DFT results

According to r²SCAN+rVV10, Sn(NMe2)4 adsorbed on amorphous SiO2 with 4.1 Si-CH3 per nm² (undissociated, 0.69 molecules/nm²) (remark: one small patch, and a learned potential made the glass) has an energy cost of deforming the surface to its adsorbed geometry of 0.01 eV, an E(adsorbate in adsorbed geometry) − E(relaxed free adsorbate) of 0.08 eV, an interaction energy of the strained adsorbate and surface in the distortion/interaction analysis of -0.86 eV and a non-local dispersion part of the adsorption energy of -0.59 eV.

According to r²SCAN+rVV10, GaMe3 adsorbed on bare α-Al2O3(0001) (undissociated, 0.73 molecules/nm²) (remark: at best metastable, as a reacted form is lower in r2SCAN+rVV10) has an energy cost of deforming the surface to its adsorbed geometry of 0.83 eV, an E(adsorbate in adsorbed geometry) − E(relaxed free adsorbate) of 1.26 eV, an interaction energy of the strained adsorbate and surface in the distortion/interaction analysis of -3.89 eV and a non-local dispersion part of the adsorption energy of -0.46 eV.

At the r²SCAN+rVV10 level, acetylacetone (enol) adsorbed on fluorinated monoclinic HfO2(001), with 7.6 bridging F per nm² (undissociated, 0.95 molecules/nm²) (remark: one of several forms of this termination; the surface is metastable, as it has a lower form) shows an energy cost of deforming the surface to its adsorbed geometry of 0.33 eV, an E(adsorbate in adsorbed geometry) − E(relaxed free adsorbate) of 0.11 eV, an interaction energy of the strained adsorbate and surface in the distortion/interaction analysis of -2.02 eV and a non-local dispersion part of the adsorption energy of -0.47 eV.

At the r²SCAN+rVV10 level, MoO2Cl2 adsorbed on Si(111), with one Cl on each top Si atom (coverage 0.87 per nm², intact) shows an energy cost of deforming the surface to its adsorbed geometry of 0.00 eV, an E(adsorbate in adsorbed geometry) − E(relaxed free adsorbate) of 0.00 eV, an interaction energy of the strained adsorbate and surface in the distortion/interaction analysis of -0.31 eV, a non-local dispersion part of the adsorption energy of -0.22 eV, a change in zero-point vibrational energy on adsorption of 0.01 eV and a highest harmonic ν̃ of the adsorbate of 1033 cm⁻¹.